Calculated properties

According to HSE06, a tungsten interstitial defect in GaN (charge +2, spin 1, about Cs symmetry, nucleus: Ga with 4 N at 1.93 to 2.00 Å, 4.54 Å from the atom with the most spin) (remark: the isotropic part lacks core polarization) has an isotropic ⁶⁹Ga hyperfine coupling a of 42.6 MHz and an axial ⁶⁹Ga hyperfine coupling b (A∥ = a + 2b) of 2.68 MHz.